Relaxed structures from a DFT study of interstitial Cu at the Cd core of the 30° Shockley partial in CdTe (F-43m)

They can include metastable forms and reference structures, such as a clean host or a free molecule. Learned potentials proposed many of the starting structures, and made any amorphous part.

The defect in the dipole's cell (Cd288CuTe288, charge +1), relaxed in r2SCAN:
577
Lattice="24.8616 -22.7179 1.0841 23.4425 22.7179 -1.3517 0 0 18.5481" pbc="T T T"
Cd 33.177 11.875 -0.668
Te 30.517 10.888 -0.553
Cd 17.067 11.732 -0.555
Te 17.064 14.614 -0.551
Te 19.807 7.063 -0.491
Te 27.883 7.091 -0.457
Cd 22.48 8.003 -0.451
Cd 30.537 8.064 -0.531
Te 22.471 10.855 -0.491
Cd 25.154 11.791 -0.491
Te 25.18 14.635 -0.466
Cd 19.768 15.384 -0.468
Cd 27.862 15.612 -0.508
Cd 27.949 4.259 -0.362
Te 19.899 18.413 -0.408
Te 27.902 18.445 -0.423
Cd 22.63 19.394 -0.379
Te 30.865 -0.507 -0.135
Cd 17.443 0.377 -0.056
Cd 25.511 0.473 -0.139
Cd 33.468 0.521 -0.139
Te 20.351 -4.244 0.125
Cd 23.008 -3.305 0.059
Cd 31.089 -3.346 0.106
Te 36.595 -4.217 0.2
Te 17.762 -8.03 0.344
Cd 36.576 -7.105 0.32
Cd 15.043 -3.239 0.342
Cd 12.416 -7.071 0.613
Cd 39.29 -3.396 0.606
Te 9.736 -8.031 0.73
Te 12.398 -4.277 0.69
Cd 7.146 -3.279 0.848
Cu 44.006 -1.827 0.904
Te 39.547 -0.518 0.914
Te 47.631 -0.475 0.855
Cd 45.08 0.677 0.934
Te 7.244 -0.448 0.966
Cd 4.619 0.512 1.088
Te 4.871 3.342 1.324
Cd 7.599 4.258 1.336
Cd 39.94 4.391 1.328
Te 7.648 7.11 1.441
Te 39.922 7.185 1.407
Cd 37.191 0.775 1.57
Te 13.115 3.179 1.62
Te 37.243 3.523 1.635
Cd 10.367 7.974 1.555
Cd 34.53 8.138 1.625
Te 34.529 10.944 1.642
Cd 13.053 11.77 1.644
Te 15.757 7.039 1.735
Cd 15.772 4.168 1.786
Te 31.896 7.119 1.784
Cd 18.435 7.973 1.82
Te 18.437 10.839 1.771
Te 26.502 10.866 1.828
Cd 21.119 11.772 1.828
Cd 29.173 11.833 1.77
Te 29.181 14.663 1.806
Cd 23.857 15.581 1.849
Te 21.26 3.306 1.936
Cd 31.926 4.301 1.866
Te 23.853 7.085 1.873
Cd 26.522 8.029 1.859
Te 21.155 14.64 1.857
Te 23.904 18.426 1.935
Cd 26.602 19.404 1.905
Cd 13.6 0.307 1.992
Te 29.304 3.296 1.964
Cd 23.923 4.243 1.968
Te 26.868 -0.486 2.189
Te 34.845 -0.504 2.198
Cd 21.503 0.477 2.174
Cd 29.512 0.472 2.17
Te 18.868 -0.481 2.257
Cd 24.447 -18.396 2.439
Te 32.482 -4.265 2.44
Te 24.375 -4.25 2.382
Cd 27.041 -3.319 2.373
Te 21.713 -19.291 2.513
Te 24.474 -15.573 2.526
Cd 27.17 -14.636 2.5
Te 27.172 -11.799 2.524
Cd 29.861 -10.878 2.541
Te 21.777 -8.02 2.542
Te 29.84 -8.03 2.495
Cd 24.447 -7.082 2.484
Cd 35.165 -3.371 2.486
Cd 19.003 -3.303 2.451
Cd 19.164 -14.603 2.621
Te 35.231 -11.872 2.622
Cd 21.817 -10.844 2.567
Cd 32.526 -7.128 2.551
Te 16.367 -4.283 2.624
Te 19.141 -11.791 2.665
Te 37.915 -8.066 2.657
Cd 16.418 -7.09 2.672
Cd 13.768 -10.845 2.847
Te 13.751 -8.039 2.913
Cd 40.603 -7.188 2.874
Te 40.645 -4.312 2.931
Cd 11.126 -3.277 3.037
Cd 8.414 -7.075 3.058
Te 8.44 -4.258 3.149
Cd 43.342 -3.475 3.084
Te 43.576 -0.534 3.169
Cd 40.937 0.522 3.206
Te 11.19 -0.474 3.336
Cd 8.586 0.54 3.268
Te 3.288 -0.474 3.398
Cd 0.666 0.511 3.46
Te 41.173 3.311 3.626
Te 8.947 3.349 3.663
Cd 38.581 8.128 3.741
Cd 11.719 4.177 3.868
Te 11.694 7.046 3.898
Te 35.896 7.22 3.935
Cd 35.842 4.429 3.969
Te 14.396 10.826 3.975
Cd 33.177 11.877 3.97
Te 17.207 3.286 4.147
Cd 14.391 7.946 4.051
Cd 30.537 8.065 4.105
Te 22.473 10.857 4.148
Te 30.517 10.889 4.084
Cd 17.079 11.746 4.09
Cd 25.153 11.802 4.146
Te 17.109 14.617 4.095
Cd 27.853 15.613 4.13
Te 33.278 3.324 4.193
Cd 19.874 4.224 4.244
Te 19.81 7.074 4.152
Te 27.883 7.091 4.179
Cd 22.486 8.007 4.188
Te 25.169 14.645 4.171
Cd 19.795 15.541 4.181
Te 27.898 18.446 4.215
Te 25.298 3.303 4.297
Cd 27.948 4.259 4.275
Te 19.886 18.404 4.261
Cd 22.596 19.366 4.262
Te 14.904 -0.503 4.498
Te 22.868 -0.476 4.502
Te 30.865 -0.505 4.506
Cd 25.514 0.475 4.496
Cd 33.47 0.521 4.51
Cd 17.523 0.476 4.58
Cd 28.424 -18.429 4.735
Te 28.412 -4.258 4.703
Cd 23.017 -3.305 4.697
Cd 31.086 -3.343 4.744
Te 25.714 -19.383 4.757
Te 28.487 -15.589 4.817
Cd 31.191 -14.668 4.85
Cd 25.828 -10.862 4.843
Te 25.798 -8.026 4.806
Cd 28.475 -7.101 4.807
Te 20.364 -4.254 4.768
Te 36.602 -4.214 4.84
Cd 20.395 -18.398 4.875
Te 20.462 -15.584 4.937
Cd 23.15 -14.631 4.856
Te 23.146 -11.803 4.884
Te 31.205 -11.815 4.863
Cd 33.905 -10.922 4.943
Te 33.899 -8.049 4.878
Cd 20.428 -7.077 4.865
Cd 15.026 -3.282 4.942
Cd 17.798 -10.85 4.995
Te 17.767 -8.038 4.985
Cd 36.576 -7.103 4.963
Te 15.119 -11.783 5.154
Cd 12.419 -7.084 5.25
Cd 39.296 -3.381 5.265
Te 9.736 -8.029 5.37
Te 12.394 -4.281 5.35
Cd 7.144 -3.284 5.478
Te 39.594 -0.505 5.54
Te 47.613 -0.508 5.482
Te 7.253 -0.451 5.591
Cd 44.999 0.466 5.595
Cd 4.624 0.509 5.73
Cd 12.496 0.301 5.835
Te 4.881 3.339 5.965
Cd 7.614 4.253 5.996
Cd 39.937 4.385 5.964
Te 39.924 7.182 6.043
Te 7.654 7.106 6.088
Cd 37.226 0.761 6.196
Te 13.031 3.169 6.186
Cd 10.377 7.958 6.239
Te 37.243 3.514 6.27
Cd 34.529 8.139 6.264
Te 34.529 10.945 6.279
Cd 13.052 11.784 6.281
Cd 15.74 4.071 6.444
Te 15.732 6.971 6.377
Te 31.895 7.12 6.422
Te 18.427 10.812 6.411
Cd 29.171 11.831 6.408
Te 29.175 14.66 6.441
Cd 31.925 4.302 6.504
Te 23.857 7.084 6.51
Cd 18.401 7.943 6.461
Cd 26.524 8.031 6.496
Te 26.5 10.867 6.462
Cd 21.106 11.757 6.466
Te 21.147 14.615 6.485
Cd 23.834 15.572 6.495
Cd 26.588 19.4 6.542
Te 21.268 3.304 6.578
Te 29.303 3.298 6.601
Cd 23.929 4.244 6.606
Te 23.894 18.418 6.577
Te 26.865 -0.485 6.829
Te 34.867 -0.5 6.834
Cd 21.514 0.474 6.808
Cd 29.509 0.473 6.811
Te 18.879 -0.475 6.89
Te 24.376 -4.249 7.024
Cd 27.041 -3.318 7.012
Te 21.707 -19.426 7.146
Cd 24.397 -18.429 7.081
Cd 27.156 -14.648 7.136
Te 29.839 -8.032 7.131
Cd 24.447 -7.082 7.123
Te 32.483 -4.264 7.076
Cd 35.167 -3.37 7.123
Cd 18.987 -3.302 7.071
Te 24.464 -15.6 7.164
Te 27.167 -11.809 7.16
Cd 29.855 -10.881 7.175
Cd 21.817 -10.844 7.209
Te 21.777 -8.02 7.185
Cd 32.524 -7.126 7.183
Cd 19.165 -14.601 7.27
Te 35.237 -11.882 7.272
Te 19.141 -11.79 7.308
Te 37.929 -8.055 7.293
Cd 16.418 -7.075 7.302
Te 16.354 -4.272 7.257
Cd 13.768 -10.842 7.484
Cd 40.621 -7.166 7.494
Te 13.754 -8.036 7.553
Te 40.682 -4.292 7.564
Cd 8.406 -7.077 7.698
Cd 43.387 -3.371 7.658
Cd 11.085 -3.216 7.666
Te 8.424 -4.262 7.787
Te 43.578 -0.519 7.848
Cd 8.65 0.43 7.907
Cd 40.965 0.527 7.874
Te 3.269 -0.475 8.029
Cd 0.63 0.488 8.096
Te 11.234 -0.487 8.164
Te 8.928 3.284 8.312
Te 41.176 3.322 8.263
Cd 38.583 8.126 8.375
Cd 11.703 4.032 8.527
Cd 35.845 4.425 8.604
Te 11.703 6.95 8.551
Te 35.898 7.217 8.57
Te 14.392 10.816 8.606
Cd 33.175 11.875 8.607
Cd 14.372 7.936 8.673
Cd 30.536 8.064 8.744
Te 30.515 10.888 8.721
Cd 17.074 11.749 8.72
Te 17.112 14.618 8.723
Te 17.195 3.232 8.792
Te 33.279 3.323 8.828
Te 19.807 7.059 8.783
Te 27.881 7.092 8.817
Cd 22.481 7.998 8.823
Te 22.473 10.847 8.784
Cd 25.15 11.798 8.783
Te 25.17 14.64 8.807
Cd 19.802 15.549 8.8
Cd 27.851 15.612 8.766
Te 25.298 3.303 8.937
Cd 19.847 4.205 8.873
Cd 27.948 4.26 8.913
Te 19.872 18.407 8.878
Te 27.896 18.445 8.85
Cd 22.571 19.372 8.897
Te 14.859 -0.551 8.959
Te 22.862 -0.474 9.145
Te 30.871 -0.506 9.14
Cd 25.51 0.474 9.136
Cd 33.478 0.521 9.14
Cd 17.442 0.376 9.217
Te 28.414 -4.26 9.34
Cd 23.008 -3.305 9.334
Te 25.703 -19.4 9.389
Cd 28.408 -18.437 9.366
Te 25.8 -8.029 9.443
Cd 28.476 -7.103 9.444
Te 20.351 -4.245 9.4
Cd 31.089 -3.346 9.381
Cd 20.42 -18.433 9.482
Te 28.479 -15.595 9.452
Cd 31.178 -14.664 9.482
Cd 23.148 -14.64 9.491
Te 23.148 -11.811 9.521
Te 31.202 -11.812 9.497
Cd 25.828 -10.866 9.48
Te 33.901 -8.037 9.512
Cd 20.422 -7.067 9.503
Te 36.609 -4.209 9.475
Te 20.469 -15.61 9.568
Cd 33.899 -10.904 9.572
Cd 17.796 -10.845 9.635
Te 17.762 -8.032 9.62
Cd 36.583 -7.098 9.596
Cd 15.043 -3.24 9.616
Te 15.118 -11.784 9.79
Cd 12.415 -7.072 9.888
Cd 39.311 -3.383 9.884
Te 9.735 -8.032 10.005
Te 12.398 -4.279 9.964
Cd 7.14 -3.279 10.121
Te 47.574 -0.501 10.127
Te 39.591 -0.504 10.189
Te 7.232 -0.447 10.24
Cd 44.932 0.468 10.193
Cd 4.602 0.505 10.361
Te 4.865 3.336 10.599
Cd 7.592 4.257 10.61
Cd 39.94 4.387 10.597
Te 7.647 7.11 10.715
Te 39.924 7.184 10.68
Cd 37.225 0.763 10.839
Cd 10.366 7.977 10.828
Te 13.114 3.179 10.893
Te 37.245 3.515 10.907
Cd 34.531 8.136 10.899
Te 34.528 10.942 10.916
Cd 13.056 11.78 10.913
Te 15.755 7.037 11.008
Te 18.435 10.833 11.044
Cd 29.17 11.834 11.045
Cd 15.771 4.167 11.059
Cd 31.926 4.3 11.14
Te 23.852 7.084 11.15
Te 31.896 7.119 11.058
Cd 18.434 7.97 11.093
Cd 26.52 8.031 11.133
Te 26.5 10.868 11.101
Cd 21.116 11.769 11.098
Te 21.15 14.624 11.115
Te 29.178 14.663 11.078
Cd 23.837 15.575 11.127
Te 21.26 3.305 11.21
Te 29.304 3.296 11.238
Cd 23.923 4.243 11.243
Te 23.898 18.42 11.203
Cd 26.589 19.404 11.175
Cd 13.598 0.306 11.263
Cd 21.503 0.477 11.448
Cd 29.514 0.472 11.443
Te 18.868 -0.481 11.531
Te 26.869 -0.486 11.463
Te 34.865 -0.5 11.47
Cd 27.04 -3.32 11.647
Cd 24.395 -18.436 11.714
Te 24.374 -4.251 11.656
Te 32.485 -4.265 11.713
Cd 19.002 -3.304 11.725
Te 21.707 -19.425 11.788
Te 24.465 -15.605 11.801
Cd 27.155 -14.651 11.774
Te 27.168 -11.811 11.798
Cd 29.856 -10.883 11.814
Cd 21.816 -10.847 11.842
Te 21.776 -8.023 11.816
Te 29.84 -8.034 11.769
Cd 24.446 -7.084 11.758
Cd 32.525 -7.128 11.822
Cd 35.168 -3.369 11.754
Cd 19.172 -14.616 11.897
Te 35.234 -11.869 11.895
Te 19.142 -11.802 11.94
Te 37.931 -8.057 11.927
Cd 16.416 -7.09 11.946
Te 16.367 -4.283 11.899
Cd 13.767 -10.847 12.121
Cd 40.623 -7.164 12.116
Te 13.751 -8.04 12.187
Te 40.686 -4.291 12.198
Cd 8.411 -7.075 12.331
Cd 43.394 -3.373 12.273
Cd 11.125 -3.278 12.31
Te 8.439 -4.258 12.42
Te 43.58 -0.522 12.515
Cd 8.584 0.539 12.536
Cd 40.968 0.526 12.517
Te 11.189 -0.475 12.607
Te 3.262 -0.473 12.671
Cd 0.622 0.488 12.71
Te 8.946 3.348 12.934
Te 41.174 3.323 12.9
Cd 38.582 8.125 13.012
Cd 11.719 4.178 13.141
Cd 35.845 4.424 13.238
Te 11.694 7.047 13.171
Te 35.898 7.216 13.208
Te 14.397 10.827 13.246
Cd 33.177 11.877 13.244
Cd 14.391 7.947 13.323
Te 17.207 3.286 13.421
Te 19.81 7.074 13.426
Cd 30.537 8.065 13.379
Te 22.473 10.857 13.422
Te 30.517 10.889 13.357
Cd 17.079 11.749 13.357
Cd 25.153 11.802 13.421
Te 17.111 14.62 13.353
Te 25.169 14.645 13.446
Cd 19.798 15.545 13.423
Cd 27.852 15.613 13.403
Te 33.279 3.323 13.466
Cd 19.875 4.224 13.519
Cd 27.948 4.259 13.548
Te 27.883 7.091 13.452
Cd 22.486 8.008 13.465
Te 19.891 18.406 13.497
Te 27.899 18.447 13.481
Cd 22.598 19.361 13.53
Te 25.298 3.304 13.572
Te 14.903 -0.504 13.77
Te 22.867 -0.476 13.776
Te 30.87 -0.505 13.778
Cd 25.513 0.475 13.769
Cd 33.476 0.521 13.776
Cd 17.522 0.476 13.854
Te 25.701 -19.401 14.027
Cd 28.406 -18.437 14.005
Te 20.363 -4.255 14.042
Te 28.412 -4.26 13.976
Cd 23.016 -3.305 13.971
Cd 31.087 -3.344 14.015
Cd 20.419 -18.436 14.113
Te 28.482 -15.596 14.089
Cd 31.185 -14.671 14.122
Cd 23.146 -14.639 14.121
Te 31.203 -11.818 14.135
Cd 25.826 -10.866 14.115
Te 25.798 -8.029 14.08
Te 33.9 -8.05 14.149
Cd 20.427 -7.077 14.138
Cd 28.475 -7.103 14.08
Te 36.605 -4.211 14.11
Te 20.467 -15.613 14.208
Te 23.146 -11.81 14.157
Cd 33.903 -10.923 14.214
Cd 36.578 -7.101 14.225
Cd 15.025 -3.282 14.216
Cd 17.796 -10.851 14.263
Te 17.766 -8.038 14.258
Te 15.118 -11.786 14.427
Cd 12.418 -7.084 14.523
Cd 39.305 -3.38 14.504
Te 9.735 -8.029 14.642
Te 12.393 -4.281 14.623
Cd 7.145 -3.283 14.749
Te 39.599 -0.505 14.837
Te 47.615 -0.512 14.777
Cd 44.995 0.458 14.797
Te 7.252 -0.45 14.86
Cd 4.622 0.509 14.987
Cd 12.497 0.302 15.106
Te 4.88 3.339 15.231
Cd 39.934 4.385 15.231
Cd 7.613 4.252 15.266
Te 39.923 7.182 15.318
Te 7.653 7.105 15.36
Cd 37.228 0.759 15.486
Te 13.032 3.17 15.459
Te 37.242 3.512 15.545
Cd 10.376 7.955 15.511
Cd 34.53 8.138 15.535
Cd 13.049 11.779 15.55
Te 15.734 6.974 15.649
Te 34.53 10.945 15.552
Cd 15.742 4.073 15.717
Te 31.895 7.12 15.695
Cd 18.403 7.948 15.734
Te 18.429 10.82 15.683
Te 26.502 10.866 15.736
Cd 21.11 11.765 15.736
Cd 29.172 11.831 15.681
Te 21.15 14.635 15.747
Te 29.177 14.66 15.713
Cd 31.925 4.301 15.776
Te 23.857 7.086 15.786
Cd 26.526 8.029 15.77
Cd 23.852 15.576 15.775
Te 23.909 18.423 15.847
Cd 26.606 19.402 15.812
Te 21.268 3.305 15.852
Te 29.303 3.297 15.874
Cd 23.929 4.245 15.881
Te 26.865 -0.485 16.101
Te 34.864 -0.501 16.108
Cd 21.514 0.474 16.082
Cd 29.509 0.472 16.08
Te 18.879 -0.474 16.164
Cd 24.39 -18.436 16.346
Te 32.482 -4.265 16.348
Te 24.376 -4.249 16.297
Cd 18.987 -3.301 16.344
Cd 27.042 -3.319 16.285
Te 21.7 -19.44 16.431
Te 24.461 -15.605 16.434
Cd 27.152 -14.651 16.408
Te 27.166 -11.811 16.433
Cd 29.853 -10.883 16.448
Te 29.839 -8.033 16.403
Cd 24.447 -7.082 16.396
Cd 35.164 -3.369 16.388
Cd 19.164 -14.6 16.522
Te 35.234 -11.884 16.544
Cd 21.817 -10.844 16.478
Te 21.776 -8.02 16.457
Cd 32.523 -7.127 16.453
Te 16.353 -4.271 16.531
Te 19.14 -11.79 16.576
Te 37.919 -8.059 16.563
Cd 16.417 -7.075 16.574
Cd 40.609 -7.175 16.735
Cd 13.769 -10.842 16.757
Te 13.754 -8.036 16.827
Te 40.66 -4.301 16.834
Cd 43.361 -3.439 16.855
Cd 11.085 -3.215 16.938
Cd 8.409 -7.076 16.971
Te 8.424 -4.261 17.059
Te 43.573 -0.535 17.193
Cd 8.65 0.431 17.175
Cd 40.937 0.525 17.182
Te 3.292 -0.474 17.303
Cd 0.667 0.51 17.345
Te 11.235 -0.486 17.434
Te 41.17 3.32 17.539
Te 8.928 3.285 17.583
Cd 38.581 8.128 17.647
Cd 11.704 4.03 17.8
Te 11.702 6.948 17.824
Te 35.897 7.219 17.844
Cd 35.843 4.428 17.874
Cd 14.371 7.931 17.946
Te 14.385 10.812 17.879
Te 17.195 3.234 18.066
Te 33.279 3.324 18.103
Cd 19.847 4.208 18.147
Te 14.859 -0.55 18.234
Te 25.299 3.303 18.211
Te 22.863 -0.474 18.418
Cd 28.423 -18.43 18.634
Te 28.414 -4.26 18.613
Te 25.714 -19.384 18.657
Cd 20.392 -18.399 18.716
Te 28.482 -15.59 18.724
Te 25.8 -8.027 18.716
Cd 28.477 -7.103 18.717
Te 20.463 -15.585 18.836
Cd 31.182 -14.663 18.754
Cd 23.151 -14.633 18.755
Te 23.148 -11.805 18.793
Te 31.201 -11.811 18.771
Cd 25.829 -10.864 18.751
Cd 33.898 -10.907 18.845
Te 33.896 -8.039 18.785
Cd 20.422 -7.067 18.776
Cd 17.796 -10.843 18.903
Te 15.119 -11.783 19.064
